Simulation summary

Heusler SnCuRh₂(110) surface, film thickness 8.7 Å by v2-sregTM => work function φ 4.8 eV
LaCoAl in P21/c, (100) surface, 9.4 Å film by r²SCAN => work function φ 2.6 eV
SnCu₃(111) surface in Pm-3m, film thickness 6.6 Å by HSE06 (remark: doubtful) => work function φ 4.5 eV
LaAgCuGe2 in I-4m2, (100) surface, 8.5 Å film by r²SCAN => work function φ 3.6 eV
GaZn₂Au₂Sc(11-20) surface in P-3m1, film thickness 8.9 Å by HSE06 => work function φ 4.2 eV
RuRh5Al6 in Immm, (001) surface, 12.6 Å film by GGA-PBEsol => work function φ 4.8 eV
NbTa₂TiC₄(110) surface in P4/mmm, film thickness 11.0 Å by HSE06 => work function φ 3.6 eV
SnPbSe₂ in R3m, freestanding sheet, 3L by rVV10 (remark: doubtful) => work function φ 5.6 eV
HfPt3Pd4 in Immm, (010) surface, 9.9 Å film by TM => work function φ 4.9 eV
CuPt₂(100) surface in Pnma, film thickness 7.6 Å by HISS+SOC => work function φ 5.4 eV
AlPd₇Ge₂(100) surface in I4/mmm, film thickness 8.0 Å by HISS => work function φ 4.7 eV
UNi2P2 in I4/mmm, (100) surface, 5.6 Å film by PBEsol+SOC (remark: doubtful) => work function φ 4.1 eV
ZnCu₂Au(100) surface in I-4m2, film thickness 3.8 Å by HSEsol (remark: doubtful) => work function φ 4.7 eV
TaWMo3S10 in Cm, sheet, 1 layer by r2SCAN+D3(BJ) => work function φ 5.9 eV
ZnAgPt₂Sc₄(11-20) surface in R-3m, film thickness 11.6 Å by AM05 => work function φ 3.1 eV
LaPtGe3 in P2/m, (100) surface, 12.7 Å film by HSE06 => work function φ 4.1 eV
NbYAsO(100) surface in P4/nmm, film thickness 3.9 Å by TM => work function φ 4.3 eV
Cu₂YCaGe₂(11-20) surface in P-3m1, film thickness 6.3 Å by WC => work function φ 3.8 eV
Ca3IrAl3Si2 in P-62m, (10-10) surface, 5.9 Å film by HSE06 => work function φ 3.3 eV
Y₅SiSe₄(100) surface in I4/m, film thickness 9.0 Å by r²SCAN => work function φ 2.6 eV
PdSrP(100) surface in I4₁md, film thickness 10.5 Å by HSE06 => work function φ 3.2 eV
InBSb₂(11-20) surface in P3m1, film thickness 6.1 Å by GGA-PBEsol (remark: doubtful) => work function φ 3.9 eV
SnGe₃(11-20) surface in R-3, film thickness 5.2 Å by LDA => work function φ 4.6 eV
Co₂Fe₃Mn₂(110) surface in C2/m, film thickness 7.6 Å by GGA-PBEsol => work function φ 4.7 eV